{"formula": "U₂NpN₆", "sg": "C2/m, #12", "xc": "r2SCAN shifted to the HSE06 gap", "n_∞": 3.94, "high-frequency relative permittivity": 15.5, "refractive index at a wavelength of 589 nm": 4.89, "zero-frequency electronic birefringence Δn(0)": 0.352, "birefringence Δn at 589 nm": 0.975, "direct-transition absorption onset at α = 1 × 10⁴ cm⁻¹ [eV]": 1.66}
{"formula": "C₁₂H₁₂ErNaO₁₂", "sg": "C222₁, #20", "xc": "r2SCAN+rVV10", "m_e* [mₑ]": 3.50}
{"formula": "SrCa₃Mg₈", "sg": "R3m, #160", "xc": "r2SCAN meta-GGA", "Mg–Mg nearest-neighbor distance [Å]": 3.11, "closest Ca–Mg contact distance [Å]": 3.62, "closest Sr–Mg contact distance [Å]": 3.68}
{"formula": "La₃Rh₇P₂", "sg": "Cmmm, #65", "xc": "r2SCAN meta-GGA", "real permittivity ε′ at 633 nm": 0.19, "imaginary permittivity ε″ at 633 nm": 27}
{"formula": "Ti₂NiIr₉", "sg": "P4/mmm, #123", "xc": "r2SCAN meta-GGA", "average Bader charge of Ti [e]": 1.64, "average Bader charge of Ni [e]": 0.38, "average Bader charge of Ir [e]": -0.41}
{"formula": "Tl₃BiS₃", "sg": "P2₁/m, #11", "xc": "r2SCAN+rVV10", "energy above the convex hull [meV/atom]": 7, "cohesion energy [eV per atom]": 3.16, "calculated density [g/cm3]": 7.58, "formation enthalpy with spin-orbit coupling [eV per atom]": -0.368}
{"formula": "Sr₃Cu₄Ga₂", "sg": "C2/m, #12", "xc": "r2SCAN meta-GGA", "Ga-site V_zz [×10²¹ V/m²]": 5.29, "η_Q(Ga)": 0.34, "Ga quadrupolar coupling constant C_Q (absolute value) [MHz]": 21.9, "highest Ga NQR frequency [MHz]": 11.1}
{"formula": "C₁₄H₁₆CuN₈O₁₀", "sg": "P1̄, #2", "xc": "r2SCAN+rVV10", "mean Bader basin volume V_Bader of Cu [Å^3]": 9.4, "mean Bader basin volume V_Bader of C [Å^3]": 8.3, "mean Bader basin volume V_Bader of O [Å^3]": 15.7, "mean Bader basin volume V_Bader of N [Å^3]": 13.1, "mean Bader basin volume V_Bader of H [Å^3]": 3.3}